Computed values

## HfF(NH3) + F⁺ + 2e⁻ channel in the electron ionization of gas-phase HfF2(NH3)
ωB97M-V//ωB97X-D3(BJ) results
remark: not checked against measurements; the spin-orbit correction may lower a closed shell slightly too much
reaction threshold energy from thermochemistry at 0 K: 24.14 eV

## the gas-phase dissociative electron attachment e⁻ + SiH(OMe) → Si(OMe) + H⁻
r2SCAN-D4//ωB97X-D3(BJ) results
remark: not checked against measurements
reaction threshold energy from thermochemistry at 0 K: 2.35 eV

## gas-phase dissociative ionization e⁻ + HfCp(OH)3 → HfCp(OH)2⁺ + OH + 2 e⁻
PBE0-D3(BJ)//ωB97X-D3(BJ) results
remark: not checked against measurements
reaction threshold energy from thermochemistry at 0 K: 11.05 eV

## the gas-phase dissociative ionization e⁻ + AlH2(OSiMe3) → AlH(OSiMe3) + H⁺ + 2 e⁻
B2GP-PLYP-D3(BJ)//ωB97X-D3(BJ) results
remark: not checked against measurements
reaction threshold energy from thermochemistry at 0 K: 17.07 eV

## gas-phase dissociative ionization e⁻ + InH(NEt2) → In(NEt2) + H⁺ + 2 e⁻
ωB97M-V//ωB97X-D3(BJ) results
remark: not checked against measurements
reaction threshold energy from thermochemistry at 0 K: 14.52 eV

## e + In(OAc)2 → OAc + In(OAc)+ + 2e (dissociative ionization, gas phase)
B2GP-PLYP-D3(BJ)//ωB97X-D3(BJ) results
remark: not checked against measurements
reaction threshold energy from thermochemistry at 0 K: 10.87 eV

## gas-phase dissociative electron attachment e⁻ + SiMe2(NMe2)2 → SiMe(NMe2)2 + CH3⁻
B2GP-PLYP-D3(BJ)//ωB97X-D3(BJ) results
remark: not checked against measurements
reaction threshold energy from thermochemistry at 0 K: 3.88 eV

## gas-phase dissociative electron attachment e⁻ + Hf(SiMe3)(OMe)3 → Hf(SiMe3)(OMe)2⁻ + OCH3
r2SCAN-D4//ωB97X-D3(BJ) results
remark: not checked against measurements
reaction threshold energy from thermochemistry at 0 K: 4.98 eV

## the gas-phase dissociative electron attachment e⁻ + AlF3(C2H4) → AlF2(C2H4)⁻ + F
ωB97M-V//ωB97X-D3(BJ) results
remark: not checked against measurements
reaction threshold energy from thermochemistry at 0 K: 4.41 eV

## OsF3⁺ + O + 2e⁻ channel in electron ionization of gaseous OsOF3
ωB97M-V//ωB97X-D3(BJ) results
remark: not checked against measurements; unsure, as CCSD(T) disagrees
reaction threshold energy from thermochemistry at 0 K: 14.85 eV

## gas-phase dissociative electron attachment e⁻ + Nb(OMe)2 → Nb(OMe) + OCH3⁻
PBE0-D3(BJ)//ωB97X-D3(BJ) results
remark: not checked against measurements
reaction threshold energy from thermochemistry at 0 K: 3.61 eV

## the gas-phase dissociative electron attachment e⁻ + WCl4Br → WCl4⁻ + Br
B2GP-PLYP-D3(BJ)//ωB97X-D3(BJ) results
remark: not checked against measurements
reaction threshold energy from thermochemistry at 0 K: 0.23 eV

## the gas-phase ion-pair formation e⁻ + InMe2(OCH2CF3) → InMe2⁺ + OCH2CF3⁻ + e⁻
r2SCAN-D4//ωB97X-D3(BJ) results
remark: not checked against measurements
reaction threshold energy from thermochemistry at 0 K: 7.04 eV

## loss of Br⁻ from RhBr(CO)2 on gas-phase electron attachment to leave neutral Rh(CO)2
r2SCAN-D4//ωB97X-D3(BJ) results
remark: not checked against measurements
reaction threshold energy from thermochemistry at 0 K: 0.01 eV

## the gas-phase dissociative electron attachment e⁻ + HfCl2(NMe2)2 → HfCl(NMe2)2⁻ + Cl
r2SCAN-D4//ωB97X-D3(BJ) results
remark: not checked against measurements
reaction threshold energy from thermochemistry at 0 K: 5.16 eV

## MoCl3(OH) + Cl⁺ + 2e⁻ channel in the electron ionization of gas-phase MoCl4(OH)
ωB97M-V//ωB97X-D3(BJ) results
remark: not checked against measurements
reaction threshold energy from thermochemistry at 0 K: 15.06 eV

## the gas-phase dissociative electron attachment e⁻ + SiMe2Cl → SiMeCl⁻ + CH3
PBE0-D3(BJ)//ωB97X-D3(BJ) results
remark: not checked against measurements
reaction threshold energy from thermochemistry at 0 K: 1.60 eV

## gas-phase dissociative electron attachment e⁻ + Ti(iPr)Cl3 → TiCl3 + iPr⁻
ωB97M-V//ωB97X-D3(BJ) results
remark: not checked against measurements
reaction threshold energy from thermochemistry at 0 K: 2.17 eV

## gas-phase dissociative electron attachment e⁻ + SiMe2(NHtBu) → SiMe2 + NHtBu⁻
r2SCAN-D4//ωB97X-D3(BJ) results
remark: not checked against measurements
reaction threshold energy from thermochemistry at 0 K: 2.65 eV

## the gas-phase dissociative electron attachment e⁻ + MnS2 → MnS + S⁻
PBE0-D3(BJ)//ωB97X-D3(BJ) results
remark: not checked against measurements
reaction threshold energy from thermochemistry at 0 K: 0.87 eV

## the gas-phase dissociative ionization e⁻ + ZnH(OEt) → ZnH⁺ + OEt + 2 e⁻
B2GP-PLYP-D3(BJ)//ωB97X-D3(BJ) results
remark: not checked against measurements; a structure keeps a stray imaginary mode
reaction threshold energy from thermochemistry at 0 K: 11.62 eV

## the gas-phase dissociative electron attachment e⁻ + GaH(AsH3) → Ga(AsH3)⁻ + H
B2GP-PLYP-D3(BJ)//ωB97X-D3(BJ) results
remark: not checked against measurements
reaction threshold energy from thermochemistry at 0 K: 2.39 eV

## HfHCl2⁺ + Cl + 2e⁻ channel in electron ionization of gaseous HfHCl3
r2SCAN-D4//ωB97X-D3(BJ) results
remark: not checked against measurements
reaction threshold energy from thermochemistry at 0 K: 13.01 eV

## the gas-phase dissociative ionization e⁻ + Si(NMe2)(OEt) → Si(OEt)⁺ + NMe2 + 2 e⁻
PBE0-D3(BJ)//ωB97X-D3(BJ) results
remark: not checked against measurements
reaction threshold energy from thermochemistry at 0 K: 10.03 eV

## gas-phase ion-pair formation e⁻ + GeH2MeCl → GeH2Me⁺ + Cl⁻ + e⁻
B2GP-PLYP-D3(BJ)//ωB97X-D3(BJ) results
remark: not checked against measurements
reaction threshold energy from thermochemistry at 0 K: 7.96 eV

## the gas-phase dissociative electron attachment e⁻ + AlMe2Br → AlMe2⁻ + Br
ωB97M-V//ωB97X-D3(BJ) results
remark: not checked against measurements
reaction threshold energy from thermochemistry at 0 K: 3.67 eV

## gas-phase dissociative ionization e⁻ + Al(iBu)Cl2 → Al(iBu)Cl + Cl⁺ + 2 e⁻
B2GP-PLYP-D3(BJ)//ωB97X-D3(BJ) results
remark: not checked against measurements
reaction threshold energy from thermochemistry at 0 K: 17.92 eV

## gas-phase dissociative electron attachment e⁻ + c-C3F6O → C2F3O⁻ (SMILES F[C]1OC1(F)F) + CF3, parent molecule: hexafluoropropylene oxide
CCSD(T)//ωB97X-D3(BJ) results
remark: not checked against measurements
reaction threshold energy from thermochemistry at 0 K: 1.80 eV

## the gas-phase dissociative ionization e⁻ + Se(SH) → Se⁺ + SH + 2 e⁻
B2GP-PLYP-D3(BJ)//ωB97X-D3(BJ) results
remark: not checked against measurements
reaction threshold energy from thermochemistry at 0 K: 12.26 eV

## gas-phase dissociative electron attachment e⁻ + Nb(NtBu)Cl → NbCl⁻ + NtBu
PBE0-D3(BJ)//ωB97X-D3(BJ) results
remark: not checked against measurements; a ground state's spin is unsure
reaction threshold energy from thermochemistry at 0 K: 4.16 eV

## gas-phase dissociative electron attachment e⁻ + MoCpCl(CO) → MoCpCl⁻ + CO
ωB97M-V//ωB97X-D3(BJ) results
remark: not checked against measurements
reaction threshold energy from thermochemistry at 0 K: 0.34 eV

## the gas-phase dissociative ionization e⁻ + RhCp(C4H6) → RhCp + 1,3-C4H6⁺ + 2 e⁻, ligand: butadiene
PBE0-D3(BJ)//ωB97X-D3(BJ) results
remark: not checked against measurements
reaction threshold energy from thermochemistry at 0 K: 11.97 eV